DFT results

HSE06 run on Ge9Si [I-4m2], +1.2% biaxial strain in the (001) plane finished: calculated Eg = 0.73 eV
PBE run on CoPt5GeSi5 [Pm] finished: atomic volume = 14.5 Å^3/atom
PBEsol run on TiTaAlC [P-3m1] finished: enthalpy of formation = -0.68 eV/atom
PBE run on IrIn [Pm-3m], +3% biaxial strain in the (001) plane finished: density of states N(E) averaged over approximately EF ± 0.2 eV = 0.592 states/eV per atom, mean Fermi velocity ⟨vF⟩ = 3.806 10⁵ m/s, strain energy = 4.336 meV per atom, average of the two in-plane principal stresses (tension taken as positive) = 3.459 GPa
r2SCAN run on W3VGeSi7 [Cm] finished: mean V-site bond distance (CN = 10) = 2.596 Å
PBEsol run on ordered ZnS0.8Te0.2 [I-4m2], +1.5% biaxial strain in the (001) plane finished: electron effective mass = 0.14 m_e
LDA run on As2Se3, sheet, -2.4% uniaxial strain along a shortest lattice vector finished: strain energy = 4.569 meV per atom, 2D uniaxial stress σ (positive in tension) = -1.700 N/m
PBE run on Se (selenium) [P3_121] finished: calculated Eg = 0.42 eV; vs measured: band gap 1.74 eV (hexagonal, 300 K, direct)